With r2SCAN+rVV10, we obtain for the reaction [C6H5FN]* + HfCl4 → Cl* + [C6H5FN]HfCl3 at a full inhibitor layer of FC6H4NH2 (bound by FC6H4NH2 + OH* → C6H5NF* + H2O; 3.3 per nm²) on amorphous HfO2 with 6.7 OH per nm² (1.19 nm² cell) (remark: not checked against measurements; in the adsorbed product the ligand only bridges to the surface; one patch of a glass that a learned potential made) a reaction energy (from the separated reactants to the adsorbed products) of -0.52 eV.